Computed values

According to PBEsol, tetragonal Ni3Ag3Mn2 (P-4m2, #115) has a net magnetic moment of 1.17 μB/atom.
According to r2SCAN, La2MnAlS6 (P4/mmm) (remark: doubtful) has a net magnetic moment of 0.40 μB/atom.
According to optB88-vdW, trigonal AgCo (P3m1, #156) has a net magnetic moment of 0.81 μB/atom.
According to r2SCAN, FeCoNi2 (R-3m) (-1.5% biaxial strain in the (0001) plane) has a net magnetic moment of 1.47 μB/atom.
At the r2SCAN level, monoclinic NiV3Fe2O8 (Cm, #8) shows a net magnetic moment of 0.04 μB/atom.
At the PBEsol level, orthorhombic SnVS4 (Cmmm, #65) (at 2 GPa) shows a net magnetic moment of 0.17 μB/atom.
According to PBEsol, AgInFe4O8 (F-43m) (remark: not the ground state; doubtful) has a net magnetic moment of 1.25 μB/atom.
According to SCAN, tetragonal NiPtFe6 (P4/mmm, #123) (+1.5% uniaxial strain along [110]) has a net magnetic moment of 2.28 μB/atom.
According to PBEsol, tetragonal Fe2Sr2OS2F2 (I4/mmm, #139) (remark: doubtful) has a net magnetic moment of 0.73 μB/atom.
At the PBEsol level, monoclinic RuHfSn2O6 (C2/m, #12) shows a net magnetic moment of 0.19 μB/atom.
According to PBE, rhombohedral FeMgO3 (R-3, #148) (+2% biaxial strain in the (0001) plane) has a net magnetic moment of 0.40 μB/atom.
According to PBEsol, Pb4FeTaO8 (Cmmm) (remark: doubtful) has a net magnetic moment of 0.13 μB/atom.
According to PBE, MnPd2Sb (Fm-3m) (on the lattice of MnNi2Sb) has a net magnetic moment of 0.96 μB/atom. In experiments on unstrained MnPd2Sb (L21), the saturation moment per atom is 1.1 μB (spontaneous magnetisation at 4.2 or 5 K).
According to revPBE, cubic Ni6PtFe (Fm-3m, #225) (+2% biaxial strain in the (111) plane) has a net magnetic moment of 0.90 μB/atom.
According to HSE06, tetragonal NiK2O2 (I4/mmm, #139) (-3% biaxial strain in the (001) plane) has a net magnetic moment of 0.40 μB/atom.
According to WC, cubic Fe (Fm-3m, #225) (remark: doubtful) has a net magnetic moment of 0.59 μB/atom. Measurements on Fe (phase not stated) find a saturation moment per atom of 2.2 μB (300 K, bulk value).
According to PBE+U, Ge2Mn3O8 (P21/c) has a net magnetic moment of 1.00 μB/atom.
According to r2SCAN+rVV10, HfTi2TaO8 (Imm2) (on the lattice of HfTi2VO8) has a net magnetic moment of 0.08 μB/atom.
At the r2SCAN level, monoclinic HgV4O10 (C2/m, #12) shows a net magnetic moment of 0.07 μB/atom.
According to PBEsol, β-FeB (Pnma, #62) (spins alternating (010) planes) has a net magnetic moment of 0.00 μB/atom. As measured, FeB (FeB type, Pnma) has a saturation moment per atom of 0.56 μB (bulk magnetic measurements).
According to r2SCAN, orthorhombic CrWO4 (Cmmm, #65) has a net magnetic moment of 0.67 μB/atom.
At the PBE level, tetragonal Fe4ZrSb2 (P4_2/mnm, #136) shows a net magnetic moment of 1.15 μB/atom.
At the PBEsol level, orthorhombic Ni2PdCo (Pmm2, #25) (+2.4% biaxial strain in the (010) plane) shows a net magnetic moment of 0.88 μB/atom.
According to LDA, monoclinic VBiS4 (P2/m, #10) (+1.5% uniaxial strain along [010]) has a net magnetic moment of 0.00 μB/atom.